DFT results

Task: estimate the r2SCAN on HSE06 geometries result for a defect pair of a Mg atom occupying a Si lattice site and a H interstitial defect (Mg_Si–H_i) in beta-Si3N4 (No. 176) (charge 0, spin 1/2, about Cs symmetry, nucleus: Si with 4 N at 1.72 to 1.74 Å, 1.74 Å from the atom with the most spin) (remark: the isotropic part lacks core polarization).
Answer: isotropic hyperfine constant a(²⁹Si) 26.3 MHz and anisotropic ²⁹Si hyperfine constant b (A∥ = a + 2b) -0.15 MHz

Task: estimate the hybrid DFT (HSE06) result for interstitial Hf in diamond cubic Si (Fd-3m) (charge 0, spin 1, about C3v symmetry, nucleus: Si with 4 Si at 2.34 to 2.46 Å and 1 Hf at 2.77 Å, 2.77 Å from the atom with the most spin, mean of 3 alike) (remark: the ground state is unsure; sensitive to the k-mesh; the isotropic part lacks core polarization).
Answer: isotropic hyperfine constant a(²⁹Si) -2.28 MHz and anisotropic ²⁹Si hyperfine constant b (A∥ = a + 2b) -5.79 MHz

Task: estimate the DD-PBE0 on HSE06 geometries result for a carbon–silicon divacancy (V_C–V_Si) in 4H-SiC (No. 186) (4H polytype, charge -3, spin 1/2, on the hexagonal site of C and the quasi-cubic site of Si, about Cs symmetry, nucleus: Si with 4 C at 1.87 to 1.89 Å, 3.03 Å from the atom with the most spin) (remark: the isotropic part lacks core polarization).
Answer: isotropic hyperfine constant a(²⁹Si) -23.4 MHz and anisotropic ²⁹Si hyperfine constant b (A∥ = a + 2b) -1.84 MHz